First-principles data

ωB97X-D3(BJ) run on product complex of the gas-phase silylation Ru(Me-amd)2(CO)2 + SiH4 → Ru(Me-amd)(SiH3)(CO)2 + HMe-amd, singlet; HMe-amd: N,N'-dimethylacetamidine, Me-amd: N,N'-dimethylacetamidinate finished: Ru-N internuclear distance for the bond broken in going from reactants to products = 2.17 Å, Ru-N Mayer bond order (bond broken by the reaction) = 0.36, H-Si internuclear distance for the bond broken in going from reactants to products = 2.92 Å, H-Si Mayer bond order (bond broken by the reaction) = 0.00, Ru-Si internuclear distance for the bond formed in going from reactants to products = 2.36 Å, MBO of the Ru–Si bond that forms in the reaction = 0.97
ωB97X-D3(BJ) run on the gas-phase ligand exchange Ru(C2H5)Cp(CO)2 + SiH3N(CH3)2 → Ru(N(CH3)2)Cp(CO)2 + SiH3CH2CH3 finished: Ru-N distance (new bond, first product) = 2.07 Å, MBO(Ru–N) for the new bond in the first product = 0.82, q_Ru (Hirshfeld, product 1) = 0.38 e, interatomic distance R(Si-C) of the newly created bond in the second product = 1.87 Å, Mayer bond order of the new Si-C bond in the second product = 1.06, Si Hirshfeld charge (product 2) = 0.30 e
ωB97X-D3(BJ) run on gaseous Ru(NMe2)3⁻, singlet, anion of: tris(dimethylamido)ruthenium finished: distance from the ruthenium centre to a ligand nitrogen atom = 1.893 Å, angle N-Ru-N = 120 °
ωB97X-D3(BJ) run on gas-phase ligand exchange Ru(Me-amd)2(CO)2 + Si2H6 → RuH(Me-amd)(CO)2 + CH3NC(CH3)N(CH3)SiH2SiH3, Me-amd: N,N'-dimethylacetamidinate finished: length of the reacting Ru–N bond in the first reactant = 2.09 Å, Mayer bond order of the reacting Ru-N bond in the first reactant = 1.02, Ru partial charge in the first reactant (Hirshfeld scheme) = 0.42 e, second reactant's reacting Si–H bond length = 1.49 Å, Mayer bond order (MBO) of the reactive Si–H bond in the second reactant = 0.95, partial atomic charge (Hirshfeld) on the reacting silicon of the second reactant = 0.2 e
ωB97X-D3(BJ) run on the gas-phase reaction Ru(cyclo[CHCHCHCHN])(EtCp) + SiH(NH2)3 → RuH(EtCp) + Si(NH2)3(cyclo[NCHCHCHCH]), second reactant: a molecular model of a hydride on nitride; surface modeled: silicon nitride finished: length of the reacting Ru–N bond in the first reactant = 2.18 Å, Mayer bond order of the reacting Ru-N bond in the first reactant = 0.42, Ru partial charge in the first reactant (Hirshfeld scheme) = 0.31 e, second reactant's reacting Si–H bond length = 1.49 Å, Mayer bond order (MBO) of the reactive Si–H bond in the second reactant = 0.95, Hirshfeld charge at the Si center of the second reactant = 0.42 e
PBE0-D3(BJ) run on gaseous Ru(iPr-fmd)3, iPr-fmd: N,N'-diisopropylformamidinato finished: R(Ru-N), central atom-ligand = 2.084 Å, intrinsic atomic orbital partial charge on the central ruthenium = 1.01 e, QTAIM charge on the central Ru = 1.41 e
ωB97X-D3(BJ) run on prereactive complex for Ru(C₆H₆)(g) + Si(OH)(NH₂)₃(g) → RuH(OSi(NH₂)₃)(C₆H₆)(g), triplet; second reactant: a molecular model of a silanol on nitride; surface modeled: silicon nitride finished: Ru–N distance for the extra bond between the two reactants = 2.24 Å, Mayer bond order for the additional inter-reactant Ru-N bond = 0.36, total Hirshfeld charge of the reactant 1 fragment = -0.08 e, sum of atomic spin populations over the first reactant = 1.92
ωB97X-D3(BJ) run on gaseous Ru(Me-amd)2⁻, doublet, anion of: bis(N,N'-dimethylacetamidinato)ruthenium (remark: more diffuse functions might bind the anion more) finished: distance from the ruthenium centre to a ligand nitrogen atom = 2.105 Å, minimum bond angle θ(N–Ru–N) = 62 °, widest N–Ru–N angle = 180 °
ωB97X-D3(BJ) run on transition state of the gas-phase silylation Ru(Me-amd)2(CO)2 + SiH4 → Ru(Me-amd)(SiH3)(CO)2 + HMe-amd, singlet path; HMe-amd: N,N'-dimethylacetamidine, Me-amd: N,N'-dimethylacetamidinate finished: length of the breaking Ru–N bond = 2.11 Å, Mayer bond order (MBO) of the Ru–N bond being broken = 0.56, length of the breaking H–Si bond = 1.66 Å, Mayer bond order (MBO) of the H–Si bond being broken = 0.42, bond-forming Ru···Si distance = 2.49 Å, Mayer bond index for the forming Ru-Si bond = 0.63
ωB97X-D3(BJ) run on the transition state of the gas-phase reaction Ru(cyclo[CHCHCHCHN])(EtCp) + Si(OH)(OSiH3)3 → Ru(EtCp)(OH) + Si(OSiH3)3(cyclo[NCHCHCHCH]), singlet path; second reactant: a molecular model of a lone silanol; surface modeled: silica finished: length of the breaking Ru–N bond = 2.68 Å, Mayer bond order (MBO) of the Ru–N bond being broken = 0.07, length of the breaking Si–O bond = 1.70 Å, Mayer bond order (MBO) of the Si–O bond being broken = 1.02, bond-forming Ru···O distance = 2.42 Å, Mayer bond index for the forming Ru-O bond = 0.13
ωB97X-D3(BJ) run on gaseous Ru(NH2)2⁻, quartet, anion of: diamidoruthenium (remark: a structure keeps a stray imaginary mode) finished: distance from the ruthenium centre to a ligand nitrogen atom = 2.009 Å, angle N-Ru-N = 180 °
ωB97X-D3(BJ) run on transition state of the gas-phase reaction Ru(cyclo[CHCHCHCHN])(EtCp) + SiH(NH2)3 → RuH(EtCp) + Si(NH2)3(cyclo[NCHCHCHCH]), singlet path; second reactant: a molecular model of a hydride on nitride; surface modeled: silicon nitride (remark: another of the model's groups binds in the highest saddle, which may lie too low) finished: length of the breaking Ru–N bond = 2.20 Å, Mayer bond order (MBO) of the Ru–N bond being broken = 0.26, length of the breaking Si–H bond = 1.76 Å, Mayer bond order (MBO) of the Si–H bond being broken = 0.49, bond-forming Ru···H distance = 1.69 Å, Mayer bond index for the forming Ru-H bond = 0.44